Calculated properties

compound, space group, theory, calculated smallest valence-to-conduction band gap at the same k-point [eV]
orthorhombic B8P6SbAs, Amm2, TM, 1.091